{"compound": "aqueous oxidation of the Si-Si bond of Si(SiH3)(NH2)(OH)-SiH3 (a cluster model of silicon with nitrogen) by H2O2", "system": "3 more waters included explicitly, 1 mol dm⁻³ etchant, oxidation proceeds stepwise", "method": "ωB97M-V/C-PCM//B3LYP-D4", "remark": "this method missed its lab check; the change with temperature is unreliable", "base-10 logarithm of the per-bond Eyring rate in s⁻¹ at 80 °C and an etchant concentration of 1 mol L⁻¹": 0.9}
{"compound": "O at an interstitial site in amorphous In-Zn oxide (In:Zn = 5:1 at. ratio)", "method": "HSE06 (relaxed in HSE06)", "remark": "a learned potential made the glass; not checked against measurements, and a related check on crystals missed", "standard deviation over sites of the effective correlation energy U [eV]": 0.52}
{"compound": "tetragonal (P42/nmc) phase of Hf0.5Zr0.5O2 doped with Sr on 3.12% of cation sites, with 1.56% of the O sites vacant for charge compensation", "system": "coherent with the (111) plane of the polar phase at -1% biaxial strain, in its own most stable orientation, one SQS supercell (Zr16Hf15SrO63)", "method": "LDA", "remark": "the same calculation in r2SCAN+rVV10 missed its lab check; the tetragonal cell is distorted, and is tetragonal only on average", "direction-averaged clamped-strain static permittivity": 29.4, "clamped out-of-plane static dielectric constant, with the fourfold axis tilted about 55° from the normal": 29.2, "smallest principal component of the clamped static dielectric tensor": 23.4, "intermediate principal static κ at fixed strain": 30.4, "largest eigenvalue of the static dielectric tensor at fixed strain": 34.5}
{"compound": "tetragonal B2Ir2Zn", "space_group": "I4/mmm, tetragonal", "system": "r2SCAN-relaxed structure", "method": "HSE", "Fermi velocity averaged over the Fermi surface [×10⁵ m/s]": 7.39}
{"compound": "hexagonal GaN", "space_group": "P63mc, hexagonal", "system": "B4 structure, biaxial tension with εxx = εyy and σzz = 0, z ⊥ (11-20)", "method": "RPBE", "average in-plane true stress at 0.8% biaxial strain [GPa]": 2.73, "average in-plane true stress at 2% biaxial strain [GPa]": 6.63, "average in-plane true stress at 4% biaxial strain [GPa]": 12.6, "average in-plane true stress at 6% biaxial strain [GPa]": 17.5, "average in-plane true stress at 8% biaxial strain [GPa]": 21.6, "average in-plane true stress at 10% biaxial strain [GPa]": 24.5}
{"compound": "diamond-cubic Ge", "space_group": "Fd-3m, cubic", "system": "H at a substitutional site, -3 charge state, H relaxes to an interstitial-like position next to the vacated site", "method": "HSE", "remark": "rough, as its electronic state depends on the k-points", "interatomic distance between H and the closest of the germanium atoms neighboring it or its unrelaxed position [Å]": 1.54, "d(H–Ge) for the 2nd–4th closest Ge neighboring H or its starting site [Å]": 2.59, "interatomic distance between H and the 5th through 7th closest of the germanium atoms adjacent to it or to its unrelaxed position [Å]": 3.24}
{"compound": "B + Rb system (two neutral atoms in free space)", "system": "head-on impact, CM-frame energies, lowest electronic state obtained", "method": "scalar-relativistic LDA", "remark": "not checked against measurements", "r_min at 1 eV [Å]": 1.827, "r_min at 3 eV [Å]": 1.632, "r_min at 10 eV [Å]": 1.341, "r_min at 30 eV [Å]": 1.083, "r_min at 100 eV [Å]": 0.811, "r_min at 300 eV [Å]": 0.570}
{"compound": "polar orthorhombic (Pca21) Hf0.5Zr0.5O2 with Ga on 6.25% of the cation sites and F on 3.12% of the anion sites", "system": "stress-free, one quasi-random Hf15Zr15Ga2O62F2 cell", "method": "HSE", "remark": "not checked against measurements", "mean electronic dielectric constant": 4.45}
{"compound": "rutile-type TiO2 with 1 substitutional Mg on the Ti sublattice and 1 vacancy on the O sublattice per 8-formula-unit cell", "system": "lowest-energy arrangement considered, +2% biaxial epitaxial strain, (001) film, space group Cm, ideal rutile axes ordered a ≤ b, single-domain state at 0 K with strain held fixed", "method": "r²SCAN+rVV10 with PBEsol's Born charges and ε∞", "remark": "this method missed its lab check; functionals disagree on whether it's polar; the cell is polar, so this may be a frozen ferroelectric's response; r2SCAN+rVV10 missed a lab check of how strain shifts anatase's soft mode; undoped rutile TiO2 comes out much too soft", "out-of-plane ΔP at 1 MV/cm (softer polarity) [μC/cm²]": 10.92, "energy-storage density W at 1 MV/cm normal to the film in the softer sense [J/cm³]": 5.42}
{"compound": "I-atom loss on electron ionization of gaseous AlClI (products: AlCl⁺ + I + 2 e⁻)", "method": "CCSD(T)//ωB97X-D3(BJ)", "remark": "not checked against measurements", "thermochemical threshold at 0 K [eV]": 10.73}
{"compound": "(0001) surface of β-Si3N4 with NH2 and NH coverages of 6.0 and 6.0 nm⁻²", "system": "Cl atom (in BCl2H5HfN3; bonded to B; one of 2 alike) of the adsorbed product of the step Hf-N-H* + BCl3 → Hf-N-BCl2* + HCl (earlier: HfCl4 binds at N-H and loses Cl as HCl, then NH3 replaces the grafted group's Cl with NH2, releasing HCl (three times)), adsorbed at an areal density of 0.67/nm²", "method": "r²SCAN+rVV10", "remark": "the product may have lower forms", "internuclear distance of the chlorine-boron bond [Å]": 1.87, "vertical distance above the highest heavy atom of the adsorbate-free surface [Å]": 4.0}
{"compound": "cubic Al2Pt", "space_group": "Fm-3m, cubic", "system": "(100) facet, fluorite-type structure, 17.7 Å slab, relaxed in the 1×1 cell, cut between atomic planes 1.47 Å apart, with Pt outermost on one side and Al on the other", "method": "r²SCAN", "E_vac − EF (on the side cut with Pt outermost) [eV]": 4.34, "E_vac − EF (on the side cut with Al outermost) [eV]": 3.94}